DFT results

crystal  space group  functional  formation energy per atom [eV/atom]
Cd2Zn4S2TeSe3  C2  GGA-PBEsol  -0.61
hexagonal Ta2NbB6  P6/mmm  SevenNet-0 (machine-learned potential)  -0.70